Computed values

| formula | space group | theory | result |
|---|---|---|---|
| ScCrPt6 intermetallic | P4/mmm | DFT (r2SCAN) | nearest neighbours (Cr–Pt) 2.77 Å; nearest neighbours (Pt–Pt) 2.77 Å; nearest neighbours (Sc–Pt) 2.78 Å |
| LaY2Pd2Al7 intermetallic | R-3m | DFT (r2SCAN) | nearest neighbours (Pd–Al) 2.60 Å; nearest neighbours (Al–Al) 2.72 Å; nearest neighbours (La–Pd) 3.21 Å; nearest neighbours (Y–Al) 3.24 Å |
| strontium yttrium selenide SrY4Se6 | Cmcm | r²SCAN+rVV10 | nearest neighbours (Y–Se) 2.77 Å; nearest neighbours (Sr–Se) 3.03 Å |
| Ca2Pt3Al9 intermetallic | Cmcm | DFT (r2SCAN) | nearest neighbours (Pt–Al) 2.57 Å; nearest neighbours (Ca–Al) 3.04 Å |
| La15Y4Mg | P4/mmm | DFT (r2SCAN) | nearest neighbours (La–La) 3.70 Å; nearest neighbours (La–Mg) 3.70 Å; nearest neighbours (La–Y) 3.74 Å |
| strontium lanthanum niobium oxide Sr3LaNb3O12 | R3 | DFT (r2SCAN) | nearest neighbours (Nb–O) 1.86 Å; nearest neighbours (La–O) 2.48 Å; nearest neighbours (Sr–O) 2.53 Å |
| YScAg intermetallic | I4mm | DFT (r2SCAN) | nearest neighbours (Sc–Ag) 2.93 Å; nearest neighbours (Y–Ag) 3.18 Å |
| In2LiS3Br | R-3m | DFT (r2SCAN) | nearest neighbours (Li–S) 2.46 Å; nearest neighbours (In–S) 2.58 Å; nearest neighbours (Li–Br) 2.60 Å |
| Ba2Sr2Cu3CoO12 | Pm | DFT (r2SCAN) | nearest neighbours (Co–O) 1.84 Å; nearest neighbours (Cu–O) 1.93 Å; nearest neighbours (Sr–O) 2.64 Å; nearest neighbours (Ba–O) 2.72 Å |
| C10H20N2O3 | P1 | r²SCAN+rVV10 | nearest neighbours (H–N) 1.02 Å; nearest neighbours (C–H) 1.09 Å; nearest neighbours (C–O) 1.23 Å |
| lanthanum iridium palladium phosphide LaIrPdP2 | P4/nmm | DFT (r2SCAN) | nearest neighbours (Ir–P) 2.37 Å; nearest neighbours (Pd–P) 2.55 Å; nearest neighbours (La–P) 3.18 Å |
| Sc4Ni2IrZn intermetallic | R-3m | DFT (r2SCAN) | nearest neighbours (Sc–Ir) 2.73 Å; nearest neighbours (Sc–Ni) 2.74 Å; nearest neighbours (Sc–Zn) 2.80 Å |
| cobalt sulfide Co2S3 | R-3c | DFT (r2SCAN) | nearest neighbours (Co–S) 2.23 Å |
| C6H15N3O7 | P21 | r²SCAN+rVV10 | nearest neighbours (H–N) 1.02 Å; nearest neighbours (C–H) 1.09 Å; nearest neighbours (H–O) 1.09 Å; nearest neighbours (C–O) 1.23 Å; nearest neighbours (O–N) 1.24 Å |
| ordered V3Ge0.5Si0.5 | Pm-3 | DFT (r2SCAN) | nearest neighbours (V–V) 2.30 Å; nearest neighbours (V–Si) 2.62 Å; nearest neighbours (V–Ge) 2.64 Å |
| K2CsSb2Br9 | P-3m1 | r²SCAN+rVV10 | nearest neighbours (Sb–Br) 2.66 Å; nearest neighbours (K–Br) 3.70 Å; nearest neighbours (Cs–Br) 3.88 Å |
| tungsten chromium phosphide W3CrP8 | Cm | DFT (r2SCAN) | nearest neighbours (P–P) 2.18 Å; nearest neighbours (Cr–P) 2.37 Å; nearest neighbours (W–P) 2.46 Å |
| calcium platinum arsenide CaPt5As | R-3 | DFT (r2SCAN) | nearest neighbours (Pt–As) 2.37 Å; nearest neighbours (Pt–Pt) 2.73 Å; nearest neighbours (Ca–Pt) 3.06 Å |
| AlZn2Ir2NiHf3 | Amm2 | DFT (r2SCAN) | nearest neighbours (Ni–Al) 2.40 Å; nearest neighbours (Ni–Zn) 2.48 Å; nearest neighbours (Ir–Al) 2.69 Å; nearest neighbours (Hf–Ir) 2.74 Å |
| RbAgPuBr6 | P-31c | r²SCAN+rVV10 | nearest neighbours (Pu–Br) 2.77 Å; nearest neighbours (Ag–Br) 2.85 Å; nearest neighbours (Rb–Br) 3.35 Å |
| C18H12MnN2O4 | P-1 | r²SCAN+rVV10 | nearest neighbours (H–C) 1.08 Å; nearest neighbours (C–O) 1.26 Å; nearest neighbours (N–C) 1.34 Å; nearest neighbours (C–C) 1.38 Å; nearest neighbours (Mn–O) 2.05 Å |
| cesium calcium indium bromide Cs3CaIn2Br9 | P-3m1 | r²SCAN+rVV10 | nearest neighbours (In–Br) 2.79 Å; nearest neighbours (Ca–Br) 2.84 Å; nearest neighbours (Cs–Br) 3.95 Å |
| Ca2NiPtZn intermetallic | Imm2 | DFT (r2SCAN) | nearest neighbours (Ni–Zn) 2.46 Å; nearest neighbours (Pt–Zn) 2.59 Å; nearest neighbours (Ca–Ni) 2.97 Å |
| cesium cobalt titanium selenide CsCoTiSe3 | P21/m | r²SCAN+rVV10 | nearest neighbours (Co–Se) 2.37 Å; nearest neighbours (Ti–Se) 2.52 Å; nearest neighbours (Cs–Se) 3.48 Å |
| lithium actinium palladium germanide LiAcPd2Ge | I-4m2 | DFT (r2SCAN) | nearest neighbours (Li–Pd) 2.54 Å; nearest neighbours (Pd–Ge) 2.54 Å; nearest neighbours (Ac–Pd) 3.33 Å |
| calcium zinc vanadium oxide CaZn3V4O12 | P-1 | r²SCAN+U | nearest neighbours (V–O) 1.86 Å; nearest neighbours (Zn–O) 1.96 Å; nearest neighbours (Ca–O) 2.58 Å |
| PdCu4Ga4 intermetallic | I4/mmm | DFT (r2SCAN) | nearest neighbours (Pd–Ga) 2.57 Å; nearest neighbours (Cu–Cu) 2.59 Å |
| cesium tungsten bromide CsWBr6 | C2/c | r²SCAN+U+rVV10 | nearest neighbours (W–Br) 2.49 Å; nearest neighbours (Cs–Br) 3.70 Å |
| strontium protactinium niobium oxide SrPaNb2O8 | I-4 | DFT (r2SCAN) | nearest neighbours (Nb–O) 1.87 Å; nearest neighbours (Pa–O) 2.38 Å; nearest neighbours (Sr–O) 2.52 Å |
| potassium iron selenide K3FeSe3 | P21/c | r²SCAN+rVV10 | nearest neighbours (Fe–Se) 2.37 Å; nearest neighbours (K–Se) 3.18 Å |
| In6GaBi2 intermetallic | Amm2 | r²SCAN+rVV10 | nearest neighbours (In–Ga) 2.93 Å; nearest neighbours (In–Bi) 3.06 Å |
| rubidium uranium hafnium telluride Rb3U2HfTe6 | C2/m | r²SCAN+rVV10 | nearest neighbours (Hf–Te) 2.95 Å; nearest neighbours (U–Te) 3.16 Å; nearest neighbours (Rb–Te) 3.55 Å |